Within HSE12s, an antimony dopant on a germanium site (Sb_Ge) in Ge6 Ni7 Zr4 in Im-3m, no. 229 (1 in 12) is found to have an average DOS within approximately ±0.4 eV of the Fermi level of 0.601 states/eV per atom.